crystal  space group  system  theory  remark  result
GaAl3PSb3  R3m  neutral P-on-Al antisite (site 2 of 3), 32-atom cell  HSEsol  -  density of states within about 0.4 eV of the Fermi level 0.079 states/eV per atom
Sn2Ge9Si  #156  In(Ge) defect (site 7 of 9), 1 out of 36  r2SCAN+rVV10  doubtful  net spin moment of the cell 0.000 μB; largest spin moment on one atom 0.000 μB
Sc2Y2CSb2  #139  Ge(Sb) defect, 1 out of 10  HSE  -  substitution energy 0.31 eV
CaV4O10  Pm  W substituting for V (site 1 of 4), 1 in 8  GGA-PBEsol  -  substitution energy 1.11 eV